Simulation summary

chlorine incorporated in place of oxygen in the amorphous InGaZnO₄ network, O site with Ga–O = 1.82 Å and In–O = 2.10, 2.11 Å before defect formation | HISS (remark: a learned potential made the glass; not checked against measurements; one site in one model) | V_O filling energy per ½Cl₂ (charge 0 vacant, +1 occupied, εF at the CBM, negative if energy is released) -2.38 eV | V_O filling energy per ½Cl₂ (charge +2 vacant, +1 occupied, εF at the CBM, negative if energy is released) -3.40 eV